r2SCAN meta-GGA predicts that Pd6PtGe (Cmmm) has an optical reflectivity R at 450 nm of 57 %, an optical reflectivity R at 550 nm of 60 %, an optical reflectivity R at 633 nm of 64 % and an optical reflectivity R at 650 nm of 64 %.

r2SCAN meta-GGA predicts that FePt5Ag2 (I4/mmm) has an optical reflectivity R at 450 nm of 66 %, an optical reflectivity R at 550 nm of 67 %, an optical reflectivity R at 633 nm of 68 % and an optical reflectivity R at 650 nm of 68 %.

r2SCAN meta-GGA predicts that AgPd3Sr2As4 (P-4m2) has an optical reflectivity R at 450 nm of 21 %, an optical reflectivity R at 550 nm of 52 %, an optical reflectivity R at 633 nm of 62 % and an optical reflectivity R at 650 nm of 64 %.

r2SCAN meta-GGA predicts that Zn7Ti (R-3m) has an optical reflectivity R at 450 nm of 63 %, an optical reflectivity R at 550 nm of 59 %, an optical reflectivity R at 633 nm of 59 % and an optical reflectivity R at 650 nm of 59 %.